First-principles data

1. a-SiO2 slab carrying 1.4 free OH per nm² of surface, etch step (*O)3Si(OH) + HF(g) + NH3(g) → (*O)2SiF(OH) + *OH + NH3(g) (HF breaking the Si-O back bond, with NH3 as the proton's relay), initial d(Si-O) = 1.62, 1.64, 1.64, 1.66 Å at the reacting Si, 1.66 Å bond broken, cell area 1.45 nm²: rev-vdW-DF2//r2SCAN+rVV10 (remark: not checked against measurements; one patch of a glass that a learned potential made; one site of one small amorphous model; the surface is metastable, as it has a lower form) E(slab with both reactants co-adsorbed) − E(slab) − ΣE(isolated molecules) -1.98 eV, ΔE_rxn with reactants and products at infinite separation -1.91 eV, energy of reaction for the most favourable site examined, with reactants and products at infinite separation -1.98 eV, energy of reaction from infinitely separated reactants to surface-bound products prior to desorption -2.67 eV, E_des of the gaseous product 0.76 eV
2. non-crystalline Al2O3 bearing 7.2 fluorine atoms per nm², etch step *AlF2 + *O + HF(g) + HF(g) → *AlF2-F + *O-H + HF(g) (HF splitting its H-F bond over AlF2 and O, with a second HF as the proton's relay), site with one Al initially bonded to two F (1.65, 1.72 Å) and two O (1.79, 1.82 Å), cell area 1.11 nm²: r2SCAN+rVV10 (remark: not checked against measurements; one patch of a glass that a learned potential made; one site of one small amorphous model; the surface is metastable, as it has a lower form) E(slab with both reactants co-adsorbed) − E(slab) − ΣE(isolated molecules) -1.98 eV, ΔE_rxn with reactants and products at infinite separation -0.55 eV, energy of reaction from infinitely separated reactants to surface-bound products prior to desorption -1.38 eV
3. H-terminated Ge(100)-(2×1) (one H per dimer atom), etch step (*Ge)GeF3 + HF(g) + NH3(g) → *GeH + GeF4(g) + NH3(g) (HF breaking the last Ge-Ge back bond, with NH3 as the proton's relay; once the site has reacted with 2 HF), periodic slab with a lateral area of 1.28 nm²: rev-vdW-DF2//r2SCAN+rVV10 (remark: not checked against measurements) E(slab with both reactants co-adsorbed) − E(slab) − ΣE(isolated molecules) -1.17 eV
4. Si3N4(0001) (β phase) covered by NH2 at 6.0 per nm² and NH at 6.0 per nm², etch step (*N)2(*NH)SiF + HF(g) + iPrOH(g) → (*N)2SiF2···*NH2 + CH3(CH(CH3)(OH))(g) (HF adding across the Si-N back bond (to *NH), with iPrOH as the proton's relay), lateral cell area of 1.50 nm²: RPBE//r2SCAN+rVV10 (remark: not checked against measurements) initial-state coadsorption energy E_coads for both molecules (negative values indicate binding) -0.34 eV, ΔE (separated reactants → separated products) 0.68 eV, energy change from the separated reactants to the products as adsorbed, desorption not included 0.59 eV, energy to desorb the gaseous product 0.09 eV